First-principles data

According to PET-OMat-S (machine-learned potential), Ga2Al3NAs4 (I-4m2) has a G_Hill of 44.32 GPa, a Young's modulus (Voigt–Reuss–Hill average) of 111.4 GPa, an elastic stiffness c11 of 143.6 GPa, an elastic stiffness c12 of 38.32 GPa, an elastic stiffness c13 of 55.97 GPa and an elastic stiffness c33 of 103.4 GPa.
According to PET-OMAD-S (machine-learned potential), Mg3Hg (Pm-3m) has a G_Hill of 15.35 GPa, a Young's modulus (Voigt–Reuss–Hill average) of 41.95 GPa, an elastic stiffness c11 of 63.26 GPa, an elastic stiffness c12 of 46.78 GPa, an elastic stiffness c44 of 23.26 GPa and a Poisson's ratio (Hill) of 0.366.
At the PET-OMAD-S (machine-learned potential) level, Ag1 Cs2 I6 Y1 (P4/mmm, No. 123) shows a G_Hill of 6.56 GPa, a Young's modulus (Voigt–Reuss–Hill average) of 17.15 GPa, an elastic stiffness c11 of 42.49 GPa, an elastic stiffness c12 of 7.98 GPa, an elastic stiffness c13 of 7.39 GPa and an elastic stiffness c33 of 16.51 GPa.
At the PET-OMat-S (machine-learned potential) level, Bi1 Na3 O4 (I-42m, No. 121) shows a G_Hill of 15.91 GPa, a Young's modulus (Voigt–Reuss–Hill average) of 42.19 GPa, an elastic stiffness c11 of 51.35 GPa, an elastic stiffness c12 of 34.35 GPa, an elastic stiffness c13 of 35.02 GPa and an elastic stiffness c33 of 52.94 GPa.